{"formula": "tetragonal HfO2", "case": "external pressure of 12 GPa", "xc": "LDA", "lowest optical phonon at the zone centre (negative if imaginary) [cm⁻¹]": 121.8}
{"formula": "O9Pb3SnTi2", "sg": "P4mm", "case": "under biaxial strain of -2% in the (100) plane", "xc": "GGA-PBEsol", "volume [Å³/atom]": 12.6}